First-principles data

Crystal, Symmetry, Theory, Remark, Enthalpy of mixing ΔH_mix from the Pm-3m end members Pd3In and Mg3In [meV/atom]
MgPd2In, P4/mmm, r2SCAN, doubtful: the cell and its end members may not have kept one structure, -337.8